KLiY2Se4 (Cmcm)
functional: r2SCAN+rVV10
average net Bader charge per K atom: 0.82 e
average net Bader charge per Li atom: 0.86 e
average net Bader charge per Y atom: 1.97 e
average net Bader charge per Se atom: -1.41 e

BaPdZn3 (Cmcm, no. 63)
functional: r²SCAN
CIE L*: 83
CIE a*: -1
CIELAB b*: 4
chroma (C*_ab): 5